First-principles data

Task: estimate the r²SCAN result for Sr₂Zn₃InGa₄ in P4̄m2, #115.
Answer: ε″ (interband, 0.5 eV) 37, ε″ (interband, 0.75 eV) 23, ε″ (interband, 1 eV) 15, ε″ (interband, 1.25 eV) 13, ε″ (interband, 1.5 eV) 20 and ε″ (interband, 2 eV) 20